Cd1 Cl2 Cs2 F2 (P4/mmm)
functional: PET-MAD-S 1.6+D3(BJ) (machine-learned potential)
bulk modulus B: 25 GPa

Bi2 Co1 Mn1 V2 (R3m)
functional: PBE
bulk modulus B: 132 GPa